First-principles data

| crystal | symmetry | system | theory | remark | result |
|---|---|---|---|---|---|
| LiNi2Si | Fm-3m | - | GGA-PBEsol | not checked against measurements | G/A (ballistic) across (001) 1.16 ×10¹⁵ S/m²; G/A (ballistic) across (110) 1.20 ×10¹⁵ S/m²; G/A (ballistic) across (111) 1.24 ×10¹⁵ S/m²; ballistic conductance per area, mean over all planes 1.20 ×10¹⁵ S/m² |
| Mo(C6H6)2 on amorphous SiO2 with 4.1 OH/nm² | - | non-dissociative adsorption, θ = 0.69 nm⁻² | r²SCAN+rVV10 | one small patch, and a learned potential made the glass; the surface is metastable, as it has a lower form | shortest nonbonded distance from Mo of the adsorbed species to H of the substrate surface 2.81 Å; largest Δr(Mo–C) upon adsorption 0.029 Å |
| 2H-WSe2 | - | chromium-for-tungsten substitution, atoms exchanged with reservoirs of the pure elements | HSE | a hybrid suits this metal reservoir poorly; not checked against measurements | formation energy for E_F in the middle of the band gap 1.09 eV; lowest-formation-energy charge state at midgap 0.00 e; formation energy in the 0 charge state with the Fermi level at the valence band maximum 1.09 eV; formation energy in the -1 charge state with the Fermi level at the valence band maximum 2.05 eV |
| CH3CHCHC(CH3)O adsorbed on the Al/Ni-terminated NiAl(110) surface | - | - | r²SCAN+rVV10//rev-vdW-DF2 | the same calculation in rev-vdW-DF2 missed its lab check | adsorption energy, with more negative values meaning stronger binding -1.58 eV; formation energy relative to CH4(g), H2O(g) and H2(g) 4.50 eV |
| CoSi(210) surface | #198 | outer planes as cut: CoSi/Co/Si/CoSi at depths of 0.0/0.2/0.3/0.4 Å | optB88-vdW//rev-vdW-DF2 | not checked against measurements | γ_surf 2.06 J/m² |
| underdense amorphous InGaZnO4 of density 4.75 g/cm³ | - | Ga atom (bonded to 4 O; 3.32 Å from the defect) at interstitial H (charge -1; as H on metal; nearest metals Zn at 1.7 Å, In at 2.2 Å, In at 2.2 Å, Ga at 2.9 Å and In at 3.3 Å) | HSE06 on r²SCAN geometries | such values missed their lab check; a learned potential made the glass; usually not the lowest form at this charge; includes a lasting rearrangement of the glass | ⁷¹Ga quadrupolar coupling constant C_Q 8.9 MHz |
| CH4 adsorbed on chlorinated monoclinic HfO2(-111), with 2.3 terminal Cl and 6.9 bridging Cl per nm² | - | coverage 0.76 per nm², intact | ωB97M-V//r²SCAN+rVV10 | not checked against measurements | E_ad (negative values indicate attraction to the surface) -0.18 eV |
| gaseous BO2 | - | name: boron dioxide | ωB97M-V//ωB97X-D3(BJ) | not checked against measurements | vertical IP 13.03 eV; adiabatic ionisation potential (AIP) 12.98 eV; vertical electron affinity (VEA) 4.44 eV; vertical electron detachment energy of the anion 4.44 eV |
| the aqueous cleavage of the Si-N bond of Si(NH2)3-NH2 (a cluster model of silicon nitride) by HF with H3PO4 | - | 3 further explicit waters, etchant at 1 mol/L, its parts already together, associative path | ωB97M-V/SMD//B3LYP-D4 | this method missed its lab check | Gibbs free energy change at 25 °C on going from the separated reactants to transition state 4 (breaking of the Si-N bond) -106.9 kJ mol⁻¹; ΔG of the product complex vs. separated reactants (25 °C) -160.8 kJ mol⁻¹ |
| Mo(110) (clean surface) | - | ordered monolayer of the thiol C11H24S (R-SH → RS* + ½ H2, R = undecyl), 3.58 molecules/nm², 1 per cell | rev-vdW-DF2 | this kind of calculation missed its lab check | monolayer thickness (top atom of the uncoated surface to top atom of the molecules, excluding H) 11.7 Å |
| C | Fd-3m | Te on C's site | r²SCAN | - | number of unpaired spins in charge state +2 0.0; number of unpaired spins in charge state +1 1; number of unpaired spins in charge state 0 0.0; number of unpaired spins in charge state -1 1 |
| clean TiN(100) surface | - | reaction Ru(dmbd)(CO)3 → Ru(CO)3* + dmbd* (Ru(dmbd)(CO)3 = tricarbonyl(2,3-dimethylbutadiene)ruthenium), 1.16 nm² surface unit cell | rev-vdW-DF2//r²SCAN+rVV10 | not checked against measurements | final-state energy with products adsorbed, relative to reactants at infinite separation -2.17 eV |
| a-Al2O3 (7.2 OH/nm²) | - | reaction O-H* + CoCp(CO)2 → O-Co(CO)2* + CpH (CoCp(CO)2 = dicarbonyl(cyclopentadienyl)cobalt), 1.11 nm² surface unit cell | r²SCAN+rVV10 | one patch of a glass that a learned potential made; the slab has a lower form | d(Co–O) of the new bond in the product 1.91 Å |
| monolayer GeS in the SnS structure | - | at +4% strain along the zigzag axis with the other axis held, uniform polarization reversal at fixed lattice | r²SCAN | not checked against measurements | ferroelectric switching barrier 612.27 meV per 4-atom cell |
| thermal ALD of MoSi2 on Si-terminated tetragonal MoSi2(112) from Mo(C6H6)2, then SiH3CH3 | - | doses: 10 Pa for 2 s then 100 Pa for 10 s, with 5 s purges | a mean-field microkinetic model on RPBE//rev-vdW-DF2 (worse than guessing on published processes) | this model missed its lab check; the model has no sink for the precursor's carbon, so any that stays limits growth; saturation is unsure, as dense layers rebuild the surface; no growth of MoSi2, with solid C favoured; that may be false, as this functional puts deposition too far uphill | net growth per cycle of molybdenum at a deposition temperature of 300 °C 0.00 atoms/nm²; net growth per cycle of silicon at a deposition temperature of 300 °C 0.00 atoms/nm² |
| gas-phase dissociation i-C3F7OCH3⁺ → i-C3F7 + OCH3⁺ (rearranged) | - | parent molecule: heptafluoroisopropyl methyl ether | ωB97M-V//ωB97X-D3(BJ) | not checked against measurements | energy change on dissociation at 0 K 0.21 eV |
| the reaction CH3OH* → CH2OH* + H* on Ru(0001) precovered with 1.3 PhEt per nm² | - | 1.59 nm² cell, PhEt: ethylbenzene | harmonic transition-state theory on RPBE//rev-vdW-DF2 | - | log10 k_f(200 °C) in s⁻¹ 1.4; log10 k_f(300 °C) in s⁻¹ 3.2; log10 k_f(400 °C) in s⁻¹ 4.6; log10 of the backward rate constant in site⁻¹ s⁻¹ at 300 °C and unit coverages 4.5 |
| Si (001) (2×1 phase, H-capped elsewhere) | - | band of the Ge-H stretch of GeH bonded to Ge and two Si (one mode per cell) at the reacting site after the step SnH4(g) → SnH3* + H* (at the two atoms of one dimer (bare Ge and bare Ge)), 2.4 nm² supercell | r²SCAN+rVV10 | not checked against measurements; this method's intensities are noisy on Si and Ge, and weak ones by twofold or more; the product may have lower forms | per-cell infrared absorption intensity for light polarized normal to the surface 20 km/mol |
| atomic H adsorbed on θ-TaN(0001), with a full layer of NH in the places of the next N | - | coverage of 1.12 × 10¹⁴ cm⁻² | vdW-DF2 | not checked against measurements; an idealized termination | E_ad (negative values indicate attraction to the surface) -2.36 eV; E_ad referenced to 0.5 H2 0.09 eV |
| SiHCl adsorbed on the Si-terminated TaSi2(10-12) surface | - | - | r²SCAN+rVV10//rev-vdW-DF2 | the same calculation in rev-vdW-DF2 missed its lab check | formation energy relative to SiH4(g), HCl(g) and H2(g) -1.72 eV |
| Ta | #229 | isolated [100] nanowire with a diameter of 0.79 nm, made, 9-atom repeat unit, axial transport at 300 K | PBEsol + non-self-consistent spin-orbit coupling on rescaled r²SCAN geometries | not checked against measurements; functionals differ widely on its moments; its moments gain little, and may vanish with more k-points | G_ball 10.2 G₀; specific ballistic conductance G_b/A 1.64 ×10¹⁵ S/m²; ballistic conductance per unit area normalised by its bulk value 0.879; σ/σ_bulk (same constant τ) 0.642 |
| non-crystalline Si3N4 functionalized with NH2 at 4.3 groups/nm² and NH at 4.3 groups/nm² | - | surface Si atom (bonded to 4 N; 3.6 Å below the adsorbate-free surface's top heavy atom) beside intact adsorbed BuNH2, coverage 0.86 × 10¹⁴ cm⁻² | r²SCAN on r²SCAN+rVV10 geometries | one small patch, and a learned potential made the glass; the surface is metastable, as it has a lower form; a bond of the surface opens | Bader atomic charge q(Si) in the electronic ground state 3.06 e; Bader charge of Si with the core hole (hole charge included) 2.98 e |
| scission of a ring bond in cyclo[CH(O)CHCHCHCH]*, yielding CHCHCHCHCHO*, on Ir(111) | - | - | harmonic transition-state theory on rev-vdW-DF2 | this method missed its lab check on barriers | log10 k_f(200 °C) in s⁻¹ 5.7; log10 k_f(300 °C) in s⁻¹ 7.1; log10 k_f(400 °C) in s⁻¹ 8.0; common logarithm of the rate constant of the back reaction in s⁻¹ at 300 °C 5.6 |
| AlRh | #221 | Al lattice sites left vacant at random, 2.8 defects per 100 lattice sites, i.e. 6% of the Al sublattice | r²SCAN on PBEsol geometries | - | electronic density of states at the Fermi energy, N(E_F) 0.15 states/(eV atom) |
| Cl⁺ elimination from GaCl(OH)⁺ in vacuum to yield Ga(OH) | - | - | ωB97M-V//ωB97X-D3(BJ) | not checked against measurements | energy change on dissociation at 0 K 7.10 eV |
| NiAs-type RhTe | - | after r2SCAN structural relaxation | r²SCAN | - | mean Fermi velocity v_F 6.90 ×10⁵ m/s |
| gas-phase ion-pair formation e⁻ + Ru(acac)(cod) → Ru(cod)⁺ + acac⁻ + e⁻ | - | acac: acetylacetonato, cod: 1,5-cyclooctadiene | B2GP-PLYP-D3(BJ)//ωB97X-D3(BJ) | not checked against measurements | thermochemical threshold at 0 K 7.71 eV |
| Co-terminated fluorite CoSi2(210) with a flat, clean surface | - | primitive surface unit cell | r²SCAN + Boltzmann transport | this method missed its lab check on pure metals | diffuse scattering fraction 1 - p (0 for specular scattering) 0.735; resistivity size-effect coefficient per surface, Δρ × t, thick-film limit, average over current directions 12.57 μΩ cm nm; surface-scattering contribution to the resistivity–thickness product per surface, thick-film limit, current along [001] 12.26 μΩ cm nm; surface-scattering contribution to the resistivity–thickness product per surface, thick-film limit, current along [1-20] 12.89 μΩ cm nm; 1 - p, unrelaxed (0 for a specular surface) 0.684; fully diffuse value of one surface's contribution to (ρ − ρ_0)d in a thick film 17.10 μΩ cm nm |
| AlN | - | beryllium-for-aluminum substitution | DD-RSH-CAM | this method missed its lab check | (0/−) CTL above the VBM 1.76 eV; (0/−) CTL below the CBM 4.64 eV |
| Re3N | #187 | - | LAK | not checked against measurements | G/A (ballistic) across (0001) 0.977 ×10¹⁵ S/m²; G/A (ballistic) across (10-10) 0.724 ×10¹⁵ S/m²; G/A (ballistic) across (11-20) 0.736 ×10¹⁵ S/m²; G/A (ballistic) across (10-11) 0.810 ×10¹⁵ S/m²; ballistic conductance per area, mean over all planes 0.873 ×10¹⁵ S/m² |
| monoclinic P21/c HfO2 co-doped with Gd (12.5%) and Nb (12.5%) on the cation sublattice | - | zero stress, one Hf24Gd4Nb4O64 special quasirandom structure (SQS) | r²SCAN | not checked against measurements; 4f levels left out | calculated band gap E_g (counting any defect levels) 3.25 eV |
| a-InGaZnO (In:Ga:Zn = 1:1:2) | - | O atom (bonded to 1 In, 2 Ga and 1 Zn; to 2 Ga and 1 Zn without the defect; 3.04 Å from the defect) at an O vacancy (charge 0; the missing O was bonded to 2 In and 2 Zn; nearest metals Zn at 1.7 Å, In at 2.2 Å, In at 2.6 Å, Zn at 3.0 Å and Ga at 3.1 Å) | r²SCAN | not checked against measurements; a learned potential made the glass; with the core hole its sign may differ | initial-state O 1s core-level binding energy shift relative to the O average in the defect-free film 0.28 eV; initial-state chemical shift of the O 1s XPS binding energy from the same atom's defect-free value 0.21 eV |